Calculated properties

Sb in place of one Si atom 0.4 Å below the Sc-terminated ScSi(010) surface, axes c < a < b, Sb relaxes off the site / rev-vdW-DF2 (remark: run without spin, though it may be magnetic) / height of Sb relative to the top atomic plane of the clean surface 1.39 Å / Sb displacement from the ideal lattice site 1.78 Å / nearest Sb–Sc separation 2.92 Å / Bader charge on Sb -1.33 e / maximum displacement of the host atoms 0.12 Å